Mg/Ti co-substituted AlN in the layered hexagonal phase, kept flat, with cation-site fractions of 8.33% and 8.33%, respectively, ε_xx = ε_yy = -3% referred to the wurtzite phase's (0001) plane, one SQS realization, Al40Mg4Ti4N48; PBEsol (remark: the same calculation in HSE06 missed its lab check); computed band gap (counting any defect levels): 1.18 eV
surface reaction SiCl* + H* → HCl* + Si* on the Si-terminated NbSi2(10-12) surface; harmonic transition-state theory on optB88-vdW//rev-vdW-DF2 (remark: the same calculation in rev-vdW-DF2 missed its lab check on barriers); log10 of the forward rate constant in s⁻¹ (200 °C, per site at unit coverages): -6.7; log10 of the forward rate constant in s⁻¹ (300 °C, per site at unit coverages): -3.2; log10 of the forward rate constant in s⁻¹ (400 °C, per site at unit coverages): -0.8; log10 of the backward rate constant in s⁻¹ (300 °C, per site at unit coverages): 8.2
the gas-phase ligand exchange WOCl4 + Si2H6 → WH(O)Cl3 + SiH3SiH2Cl; CCSD(T)//ωB97X-D3(BJ) (remark: not checked against measurements; part of the path wasn't followed, so the barrier may be higher; its basis overbinds saddles with such heavy atoms, so the barrier is probably too low); activation enthalpy at 298 K (from separated reactants, singlet path): 73.8 kJ/mol
bare Rh(111), C atom (bonded to 3 H and Si; one of 3 alike) of intact adsorbed SiMe3Cl, coverage 1.01 per nm²; r²SCAN+rVV10 (remark: at best metastable, as a reacted form is lower); shortest bond length C-H: 1.09 Å; longest bond length C-H: 1.10 Å; bond length C-Si: 1.85 Å; height above the adsorbate-free surface's top heavy atom: 3.4 Å
(130) ZrSi2 surface (Cmcm), outer planes as cut: Si/Zr/Si/Si at depths of 0.0/0.1/0.3/1.7 Å, axes: 3.7 × 14.8 × 3.7 Å; optB88-vdW//rev-vdW-DF2 (remark: not checked against measurements); surface energy: 2.47 J/m2
LiCu2Ge (Fm-3m), (001) top surface, current along [110], single crystal with fully diffuse surfaces; r²SCAN + a Boltzmann size-effect model (remark: not checked against measurements; its bulk resistivity comes from a calculation that missed its lab check); thin-film resistivity at 295 K (5 nm thick): 17.3 μΩ cm; thin-film resistivity at 295 K (10 nm thick): 12.7 μΩ cm; thin-film resistivity at 295 K (20 nm thick): 9.92 μΩ cm
non-polar orthorhombic (Pbcn) ZrO2 with In on 12.5% of the cation sites and Ta on 12.5% of the cation sites, stress-free, one quasi-random Zr24In4Ta4O64 cell; HSE06 on r²SCAN+rVV10 geometries (remark: not checked against measurements); energy relative to the polar Pca21 phase: -12.0 meV per formula unit
SiH2Cl adsorbed on Co/Si-terminated CoSi2(110); rev-vdW-DF2; net Bader charge on the adsorbate: -0.08 e; work function change on adsorption (one adsorbate per 1.21 nm²): -0.04 eV; highest harmonic wavenumber of the adsorbate: 2165 cm-1
amorphous Al2O3 with 7.2 OH per nm², C atom (bonded to N and 3 C) of intact adsorbed tBuNH2, coverage 0.90 per nm²; HSE06 ΔSCF on r²SCAN+rVV10 geometries (remark: one small patch, and a learned potential made the glass; the surface is metastable, as it has a lower form); core-level C 1s binding energy (from the vacuum level of the adsorbate-free surface, calibrated to one measured line): 292.13 eV
gaseous CuC10H19N2 in the saturated vapor over solid Cu2(C10H19N2)2 (C10H19N2 has SMILES CC(C)(C)N=C1CCC(C)(C)[N-]1), P21/c molecular crystal with 2 formula units in the primitive unit cell; r²SCAN-D4//rev-vdW-DF2 (remark: the same calculation in rev-vdW-DF2 missed its lab check on differences between like compounds; melting and decomposition are ignored; this method overstates metal-organics' vapor pressures, on average over tenfold; a very soft mode may overstate the entropy and pressure); mole fraction (at the temperature where the vapor pressure is 1 Torr): 2e-20
alpha-quartz SiO2 (P3221), Mg on Si's site next to N on O's site, charge +2, spin 1/2, about C1 symmetry, nucleus: Si with 4 O at 1.59 to 1.70 Å, 2.71 Å from the atom with the most spin; DD-PBE0 on HSE06 geometries (remark: the isotropic part lacks core polarization); isotropic ²⁹Si hyperfine coupling a: -14.0 MHz; axial ²⁹Si hyperfine coupling b (A∥ = a + 2b): -1.64 MHz
ceria (CeO2), W in an interstitial position (W_i); HSE06 (remark: a lower state may be missing; spin-orbit coupling matters here, and is left out; less sure for a partly filled d or f shell; r2SCAN misplaces the host's 4f levels; a charge may not be stable; the host's gap may be too narrow; this method missed its lab check); transition level above valence band (+4/+3): 2.24 eV; transition level below conduction band (+4/+3): 1.39 eV; transition level above valence band (+3/+2): 2.25 eV; transition level below conduction band (+3/+2): 1.38 eV